[DFT-r2SCAN] BaPd2Ag4 (I4/mmm): DOS within ~0.4 eV of EF = 0.311 states/eV per atom
[DFT-HSE06] La3NiSn (P63/mmc): DOS within ~0.4 eV of EF = 0.802 states/eV per atom
[vdW-DF2] Sr3Nb4O12 (Im-3), substitutional tungsten on the niobium site (WNb), 1 of 8 replaced: DOS within ~0.4 eV of EF = 0.234 states/eV per atom
[DFT-HSE06] ScSb (scandium antimonide) (P63/mmc), neutral antimony vacancy (VSb) (site 1 of 2), supercell size: 32 atoms: DOS within ~0.4 eV of EF = 0.249 states/eV per atom
[DFT-r2SCAN] Ti3TaC (C2/m), substitutional phosphorus on the carbon site (PC), 1 of 6 replaced: DOS within ~0.4 eV of EF = 0.941 states/eV per atom
[DFT-r2SCAN] Ca4La2As3O2 (I4/mmm) (remark: doubtful): DOS within ~0.4 eV of EF = 0.235 states/eV per atom
[r²SCAN-L] Hf3Au5 (P4/mmm): DOS within ~0.4 eV of EF = 0.528 states/eV per atom
[DFT-HSE06] ZrInSb2 (Amm2), substitutional titanium on the zirconium site (TiZr), 1 of 6 replaced: DOS within ~0.4 eV of EF = 0.284 states/eV per atom
[DFT-HSE06] Hf2Ti3N4 (P-3m1), Mn substituting for Ti (3-fold site), 1 in 12: DOS within ~0.4 eV of EF = 0.299 states/eV per atom, spin polarisation near the Fermi level = -0.82 %, largest single-site spin moment (m_max) = 3.912 Bohr magnetons
[DFT-PBEsol] Ti2Ta2NbRu5 (P4/mmm), substitutional silver on the ruthenium site (AgRu) (13-fold site), 1 of 20 replaced: DOS within ~0.4 eV of EF = 0.618 states/eV per atom
[DFT-r2SCAN] Mg2MoPd9 (P4/mmm), substitutional zinc on the magnesium site (ZnMg), 1 of 8 replaced: DOS within ~0.4 eV of EF = 0.725 states/eV per atom
[HSEsol] Y6RuIn2 (P31m), substitutional gadolinium on the yttrium site (GdY) (14-fold site), 1 of 18 replaced: DOS within ~0.4 eV of EF = 0.887 states/eV per atom, spin polarisation near the Fermi level = 4.16 %, net spin magnetic moment per cell = 9.055 Bohr magnetons, largest single-site spin moment (m_max) = 7.284 Bohr magnetons
[SOGGA] BaCoGa6 (P4/mmm), Zn substituting for Ga (next to 5 Ga), 16.7% Zn: DOS within ~0.4 eV of EF = 0.578 states/eV per atom
[DFT-HSE06] HfTa5C5 (C2/m), neutral tantalum vacancy (VTa) (site 1 of 3), supercell size: 33 atoms: DOS within ~0.4 eV of EF = 0.231 states/eV per atom
[DFT-PBEsol] FeCo5Ga6 (Immm): DOS within ~0.4 eV of EF = 0.517 states/eV per atom, Voigt–Reuss–Hill shear modulus = 100.6 GPa, Young's modulus E in the Hill approximation = 259.1 GPa, isotropic Poisson ratio (VRH) = 0.287, longitudinal sound speed in the polycrystalline material = 6.021 km/s, vt (polycrystal) = 3.291 km/s
[DFT-PBEsol] Ca2Rh6B (Fm-3m), neutral rhodium vacancy (VRh), supercell size: 36 atoms: DOS within ~0.4 eV of EF = 0.841 states/eV per atom
[HISS] Ni2CuIn2 (P-3m1), Co substituting for Cu, 1 in 6: DOS within ~0.4 eV of EF = 0.350 states/eV per atom, spin polarisation near the Fermi level = -6.23 %, largest single-site spin moment (m_max) = 2.073 Bohr magnetons
[HLE17] rhombohedral LaCuO3, neutral copper vacancy (VCu), supercell size: 40 atoms: DOS within ~0.4 eV of EF = 0.259 states/eV per atom
[DFT (LDA)] HfPt4S2Se8 (Cm): DOS within ~0.4 eV of EF = 0.149 states/eV per atom
[DFT-PBEsol] Zr2Nb (P4/nmm), neutral niobium vacancy (VNb), supercell size: 24 atoms: DOS within ~0.4 eV of EF = 1.389 states/eV per atom
[HISS] Ca2AgSi3 (Fmmm), substitutional arsenic on the silicon site (AsSi) (site 2 of 2), 1 of 12 replaced: DOS within ~0.4 eV of EF = 0.180 states/eV per atom
[r²SCAN-L] Sc4As2SeS (P2/m), substitutional chlorine on the sulfur site (ClS), 1 of 4 replaced: DOS within ~0.4 eV of EF = 0.463 states/eV per atom
[DFT (LDA)] TaNb3C2 (Pmn21), neutral C vacancy (next to 4 Nb and 2 Ta), 24-atom cell: DOS within ~0.4 eV of EF = 0.564 states/eV per atom
[r²SCAN+rVV10] Ir6InAl (P4/mmm), substitutional cobalt on the iridium site (CoIr) (next to 4 In and 8 Ir), 1 of 24 replaced: DOS within ~0.4 eV of EF = 0.920 states/eV per atom, spin polarisation near the Fermi level = -2.75 %, net spin magnetic moment per cell = 1.973 Bohr magnetons, largest single-site spin moment (m_max) = 1.884 Bohr magnetons